[HSE06 + transition-state theory with r2SCAN prefactors] F_i in a-Ga-Zn-O (Ga:Zn = 1:5), mean of the values at the individual sites (remark: a learned potential made the glass; not checked against measurements; a lower hop is often missed; one hop doesn't show how mobile it is): log₁₀(k/s⁻¹) for the lowest-barrier F hop to another site, q = -1, 100 °C = 1.7, log₁₀(k/s⁻¹) for the lowest-barrier F hop to another site, q = -1, 250 °C = 4.8, log₁₀(k/s⁻¹) for the lowest-barrier F hop to another site, q = -1, 400 °C = 6.6
[HSE06 + transition-state theory with r2SCAN prefactors] oxygen vacancy in amorphous In–Nb–O (In:Nb = 5:1), mean of the values at the individual sites (remark: a learned potential made the glass; not checked against measurements; leaves out hops that are too fast for the theory, which lowers the mean): log10 k_hop(100 °C) in s⁻¹, minimum-Em vacancy jump, vacancy charge +2 = 5.0, log10 k_hop(250 °C) in s⁻¹, minimum-Em vacancy jump, vacancy charge +2 = 6.9, log10 k_hop(400 °C) in s⁻¹, minimum-Em vacancy jump, vacancy charge +2 = 8.2
[HSE06 + transition-state theory with r2SCAN prefactors] an O vacancy holding one H in amorphous In2O3 (in cells of 150 atoms), mean over sites (remark: a learned potential made the glass; not checked against measurements; in r2SCAN it would probably ionise first at most sites): log10(k/s⁻¹) of the lowest-barrier metal-to-metal H hop at 100 °C, q = +1 = -3.6, log10(k/s⁻¹) of the lowest-barrier metal-to-metal H hop at 250 °C, q = +1 = 1.2, log10(k/s⁻¹) of the lowest-barrier metal-to-metal H hop at 400 °C, q = +1 = 3.8
[DD-PBE0 + transition-state theory with r2SCAN prefactors] amorphous InGaZnO4 containing an O_i defect, mean of the values at the individual sites (remark: a learned potential made the glass; not checked against measurements; it may sooner change its charge at most sites; a lower hop is often missed): lg of the lowest-barrier O-O bond exchange rate to another O pair in s⁻¹, charge 0, at 100 °C = -5.6, lg of the lowest-barrier O-O bond exchange rate to another O pair in s⁻¹, charge 0, at 250 °C = -0.3, lg of the lowest-barrier O-O bond exchange rate to another O pair in s⁻¹, charge 0, at 400 °C = 2.7
[HSE06 (relaxed in HSE06) + transition-state theory with r2SCAN prefactors] an O vacancy in amorphous In-Ga-Zn oxide (In:Ga:Zn = 2:3:1), mean over sites (remark: a learned potential made the glass; not checked against measurements; leaves out hops that are too fast for the theory, which lowers the mean): log10 k_hop(400 °C) in s⁻¹, minimum-Em vacancy jump, vacancy charge +2 = 7.8
[HISS + transition-state theory with r2SCAN prefactors] O vacancy occupied by a single H atom in amorphous Al-Sn-Zn-O (Al:Sn:Zn = 1:2:4), mean of the values at the individual sites (remark: a learned potential made the glass; not checked against measurements): log10 hopping rate [s⁻¹], metal-bound H to OH, lowest-Ea hop, charge state +1, 100 °C = -4.8, log10 hopping rate [s⁻¹], metal-bound H to OH, lowest-Ea hop, charge state +1, 250 °C = 0.5, log10 hopping rate [s⁻¹], metal-bound H to OH, lowest-Ea hop, charge state +1, 400 °C = 3.4